- dimolybdenum trioxide [R-3c], transition: Néel: r2SCAN+U fit to orders T_N^MF (total-energy mapping) 1214 K, Weiss temperature θ from a fit to spin-configuration energies -1283 K, spin-wave bandwidth (total-energy mapping method) 206 meV, magnon velocity from energy mapping 56.2 km/s
- calcite-type iron(III) borate, transition: Néel: r2SCAN+U+rVV10 fit to orders T_N^MF (total-energy mapping) 425 K, Weiss temperature θ from a fit to spin-configuration energies -475 K, spin-wave bandwidth (total-energy mapping method) 44 meV, magnon velocity from energy mapping 16.3 km/s